First-principles data

formula & system & functional & remark & harmonic band position averaged over modes with intensities as weights [cm-1] \\
\hline
α-cristobalite SiO2(101) with 4.9 single silanols per nm² & band of the bend of OH bonded to Hf and Si (mixed with the Si-O stretch of OH bonded to Si; bend of OH bonded to Si; the higher in wavenumber of 2 such; 2 modes per cell) at the reacting site before the step Hf-O-H* + ZrCl4 → Hf-O-ZrCl3* + HCl (earlier: HfCl4 binds at O-H and loses Cl as HCl, then H2O replaces the grafted group's Cl with OH, releasing HCl (three times)), 1.6 nm² cell & PBEsol & such values missed their lab check in r2SCAN+rVV10 & 973 \\